First-principles data

amorphous 4:2:3 indium-gallium-zinc oxide, O atom (neighbours Zn at 1.87 Å (which has 4 O), In at 2.06 Å (5 O), In at 2.08 Å (6 O)), quenched structure 2, no defects, broadening of 1 eV, energy axis shifted so the ZnO peak matches experiment by r²SCAN with half a core hole (remark: not checked against measurements; a learned potential made the glass) → cross section at the 1st of 4 maxima in the O K-edge NEXAFS spectrum 0.84 Mb, σ_peak (O K-edge, 2nd of 4 peaks) 0.88 Mb, O K-edge NEXAFS cross section at the 3rd of 4 maxima 0.94 Mb, O K-edge absorption cross section at the 4th of 4 peaks 0.56 Mb